Compound  Space group  Case  lab value  Functional  Remark  Result
InGaSSe  No. 187  -  -  HSE  -  theoretical widest gap in the density of states around EF 1.438 eV; theoretical E_gap (HOMO-LUMO) 1.438 eV
yttrium silver oxide (YAgO₂)  No. 194  substitutional chlorine impurity at the oxygen site, sublattice concentration 1/16  -  PBEsol0  -  theoretical widest gap in the density of states around EF 2.775 eV; theoretical E_gap (HOMO-LUMO) 0.000 eV
scandium indium nitride (ScInN₂)  No. 123  -  -  GGA-PBE  -  theoretical widest gap in the density of states around EF 0.620 eV; theoretical E_gap (HOMO-LUMO) 0.620 eV
rutile TiO2  P42/mnm  H substituting for O, 1 in 16  undoped TiO2 (rutile, P42/mnm): band gap 3.0 eV (bulk)  HSEsol  -  theoretical widest gap in the density of states around EF 2.613 eV; theoretical E_gap (HOMO-LUMO) 0.290 eV; total spin moment ms of the cell 1 Bohr magnetons; highest spin moment of any atom 0.279 Bohr magnetons
molybdenum selenide (MoSe₂)  -  substitutional phosphorus impurity at the selenium site in a sheet, 12.5% P-doped  -  HSE03  doubtful: the cells may be in different spin or electronic states, so their differences needn't come from the stated change  theoretical widest gap in the density of states around EF 1.316 eV; theoretical E_gap (HOMO-LUMO) 0.000 eV; total spin moment ms of the cell 0.500 Bohr magnetons; highest spin moment of any atom 0.119 Bohr magnetons
scandium aluminum nitride (ScAlN₂)  No. 160  substitutional carbon impurity at the nitrogen site (next to 3 Al and 1 Sc), sublattice concentration 1/14  -  PBE0  doubtful  theoretical widest gap in the density of states around EF 3.184 eV
magnesium zinc oxide (MgZn₅O₆)  No. 156  substitutional fluorine impurity at the oxygen site (site 2 of 6), sublattice concentration 1/18  -  LDA  -  theoretical widest gap in the density of states around EF 0.782 eV; theoretical E_gap (HOMO-LUMO) 0.000 eV
lithium carbide (LiC)  No. 71  neutral lithium vacancy, (001)-oriented, in-plane biaxial strain of -1.2%, supercell size 32 atoms  -  GGA-PBE  -  theoretical widest gap in the density of states around EF 3.287 eV; theoretical E_gap (HOMO-LUMO) 0.000 eV